First-principles data

crystal & system & theory & remark & estimated outward kinetic energy E$_{k}$ retained by F$_{3}$Si after ejection by a recoil of 5.929 eV [eV] \\
\hline
(100)-oriented Si (2×1 reconstruction, starting termination of one H per dimer atom, subsequent HF uptake of 3.4 nm⁻²) & recoil ejection of F from the surface, F knocked outward at 0° to the surface normal, no atom higher, 1 F-Si bond to the substrate, 1.18 nm² supercell at 0 K & r²SCAN molecular dynamics & not checked against measurements; may be off, as the trajectory didn't conserve energy well & 0.03 \\